* ScPt<sub>5</sub>Sb (space group P4/mmm), +2.4% strain applied along the [100] axis: PET-OMat-S (machine-learned potential) energy relative to the unstrained cell 4.440 meV/atom, uniaxial stress, positive in tension 3.371 GPa
* C<sub>20</sub>H<sub>16</sub>Br<sub>2</sub> (space group P-1), +0.8% biaxial strain parallel to (001): r2SCAN+rVV10 energy relative to the unstrained cell 0.052 meV/atom, mean in-plane stress, positive in tension 0.145 GPa
* Ti<sub>4</sub>PtS<sub>10</sub> (space group C2/m), +2% biaxial strain parallel to (001): r2SCAN+rVV10 energy relative to the unstrained cell 6.999 meV/atom, mean in-plane stress, positive in tension 3.038 GPa
* TiTa<sub>2</sub>Ge<sub>6</sub> (space group C222), +1.6% strain applied along the [001] axis: DFT (PBEsol) (remark: doubtful) energy relative to the unstrained cell 4.138 meV/atom
* U2OsC2 (space group I4/mmm), +3.6% biaxial strain in the (001) plane: PET-OMat-S (machine-learned potential) energy relative to the unstrained cell 39.87 meV/atom, mean in-plane stress, positive in tension 11.38 GPa
* tetragonal LaVO<sub>4</sub> (space group I4<sub>1</sub>/amd), (001) biaxial strain, ε<sub>∥</sub> = +2.25%, ε<sub>⊥</sub> = 0: DFT (PBEsol) energy relative to the unstrained cell 9.304 meV/atom, mean in-plane stress, positive in tension 4.436 GPa
* CaC<sub>2</sub> (space group I4/mmm), +1.5% biaxial strain parallel to (001): SevenNet-0+D3(BJ) (machine-learned potential) energy relative to the unstrained cell 2.769 meV/atom, mean in-plane stress, positive in tension 1.836 GPa
* Pb4SnS2Se3 (space group R-3m), -1% biaxial strain in the (0001) plane: CHGNet 0.3.0 (machine-learned potential) energy relative to the unstrained cell 0.348 meV/atom, mean in-plane stress, positive in tension -0.194 GPa
* ordered Hf<sub>0.75</sub>Ti<sub>0.25</sub>S<sub>2</sub>, nanosheet, biaxial in-plane strain ε = -3%: PET-OMat-S (machine-learned potential) energy relative to the unstrained cell 20.97 meV/atom, mean in-plane stress, positive in tension -3.162 N/m
* V3Se (space group I-42m), +4.5% uniaxial strain along [001]: PET-MAD-S 1.6 (machine-learned potential) energy relative to the unstrained cell 15.95 meV/atom, uniaxial stress, positive in tension 7.914 GPa
* wolframite-type GaTaO4 (space group P2/c), +2% biaxial strain in the (010) plane, other dimensions held: DFT (PBEsol) (remark: doubtful: two programs disagree under PBEsol) energy relative to the unstrained cell 12.65 meV/atom
* TiVN2 (space group C2/m), +1.5% uniaxial strain along [001]: GFN1-xTB (tight binding) energy relative to the unstrained cell 0.790 meV/atom, uniaxial stress, positive in tension 2.400 GPa
* B20 CoSi, +1.5% biaxial strain parallel to (110): DFT (PBEsol) energy relative to the unstrained cell 6.351 meV/atom, mean in-plane stress, positive in tension 6.377 GPa
* Ag<sub>4</sub>SiGeS<sub>6</sub> (space group P1), +2% strain applied along the [100] axis: MACE-MPA-0 (machine-learned potential) energy relative to the unstrained cell 1.086 meV/atom, uniaxial stress, positive in tension 0.784 GPa
* Ag<sub>2</sub>HgSiS<sub>3</sub>Te (space group Cm), (010) biaxial strain, ε<sub>∥</sub> = +2%, ε<sub>⊥</sub> = 0: r2SCAN meta-GGA energy relative to the unstrained cell 6.933 meV/atom, mean in-plane stress, positive in tension 2.262 GPa
* Hf<sub>4</sub>ZrN<sub>4</sub> (space group I4/m), (001) biaxial strain, ε<sub>∥</sub> = -1.5%, ε<sub>⊥</sub> = 0: DFT (PBEsol) energy relative to the unstrained cell 10.45 meV/atom, mean in-plane stress, positive in tension -8.954 GPa